DFT results

Crystal & Space group & Theory & Remark & Result \\
\hline
Cu$_{3}$Ga$_{2}$Sb (copper gallium antimonide) & P4/mmm & AM05 & - & density of states N(E) averaged over approximately E$_{F}$ ± 0.2 eV 0.400 states/eV per atom \\
InBPAs & Pmn2$_{1}$ & PBEsol & - & ΔH$_{f}$ 0.0 eV/atom \\
ScIn2AlGaN5 & Cm & PBEsol & - & m$_{e}$* 0.23 m_0 \\
K-Li-Tl-Bi compound KLiTlBi & R3m & r2SCAN & without LO-TO splitting & highest phonon wavenumber at q = 0 (without LO–TO splitting) 328 cm^-1 \\